compound	case	method	remark	result
splitting of cyclo[CH2CH2CH2CH2CH2CH2CH2CH2] into cyclo[CH2CH2CH2CH2CH2CH2CH2CH] and atomic hydrogen on silicon-terminated IrSi(011) (all species adsorbed, axes b < a < c)	-	rev-vdW-DF2	-	C-H distance in the transition state (breaking bond) 1.47 Å; magnitude of the transition state's imaginary frequency (rigid slab) 1231 cm-1; net Bader charge on the adsorbate in the transition state -0.27 e; zero-point correction to the forward barrier -0.13 eV
the reaction CH2CHCH* → CHCHCH* + H* on Al/Ni-terminated NiAl(110)	-	rev-vdW-DF2	-	C-H distance in the transition state (breaking bond) 1.83 Å; magnitude of the transition state's imaginary frequency (rigid slab) 687 cm-1; net Bader charge on the adsorbate in the transition state -1.64 e; zero-point correction to the forward barrier -0.13 eV
the reaction MoH2Cp2* → MoH2(cyclo[CCHCHCHCH])(Cp)* + H* on Mo(110) precovered with 11.4 O per nm²	1.75 nm² cell	rev-vdW-DF2	the layer has a lower arrangement that the search missed; the barrier may be far too high, as the path may not begin at the reactant's lowest pose; the layer rearranges into a higher form than its reference, and a lower one may exist	C-H distance in the transition state (breaking bond) 1.38 Å; magnitude of the transition state's imaginary frequency (rigid slab) 755 cm-1; net Bader charge on the adsorbate in the transition state -0.20 e; zero-point correction to the forward barrier -0.14 eV
the reaction CH2NC(CH3)NC* → CHNC(CH3)NC* + H* on Rh(111)	-	rev-vdW-DF2	-	C-H distance in the transition state (breaking bond) 1.50 Å; magnitude of the transition state's imaginary frequency (rigid slab) 764 cm-1; net Bader charge on the adsorbate in the transition state -0.52 e; zero-point correction to the forward barrier -0.14 eV
reaction Ta(N(CH3)2)5* → Ta(CH3NCH2)(N(CH3)2)4* + H* on N-terminated ε-TaN(10-11)	-	rev-vdW-DF2	-	C-H distance in the transition state (breaking bond) 1.41 Å; magnitude of the transition state's imaginary frequency (rigid slab) 1026 cm-1; net Bader charge on the adsorbate in the transition state -0.48 e; zero-point correction to the forward barrier -0.16 eV
the reaction CHCHCHC* → CCHCHC* + H* on Si-terminated C49-TiSi2(021) (axes a < c < b)	-	rev-vdW-DF2	-	C-H distance in the transition state (breaking bond) 1.63 Å; magnitude of the transition state's imaginary frequency (rigid slab) 950 cm-1; net Bader charge on the adsorbate in the transition state -3.05 e; zero-point correction to the forward barrier -0.16 eV
CHC* + O* → C2* + OH* step on the (211) surface of Ir	-	rev-vdW-DF2	-	C-H distance in the transition state (breaking bond) 1.46 Å; H-O distance in the transition state (forming bond) 1.20 Å; magnitude of the transition state's imaginary frequency (rigid slab) 1556 cm-1; net Bader charge on the adsorbate in the transition state -1.13 e; zero-point correction to the forward barrier -0.13 eV
reaction dmbd* → CH3C(CH2)C(CH2)CH2* + H* on Al-terminated RuAl(100)	dmbd: 2,3-dimethylbutadiene	rev-vdW-DF2	-	C-H distance in the transition state (breaking bond) 1.63 Å; magnitude of the transition state's imaginary frequency (rigid slab) 1238 cm-1; net Bader charge on the adsorbate in the transition state -2.09 e; zero-point correction to the forward barrier -0.19 eV